With MEAM (force field), we obtain for the (100) surface of TiPt3 in I4/mmm (7.8 Å film) a surface formation energy of 2.83 J/m2.
With r2SCAN+SOC, we obtain for InPd3(100) in Pmmn (6.9 Å thick) a surface formation energy of 1.31 J/m2.
Calculations on In2AuNiPd(11-20) in P3m1 (4.3 Å thick) with DFT-PBEsol yield a surface formation energy of 1.09 J/m2.
Calculations on InAg3Ba(100) in I4mm (10.0 Å thick) with DFT-HSE06 (remark: doubtful: it includes the strain energy of another functional's geometry) yield a surface formation energy of 0.60 J/m2.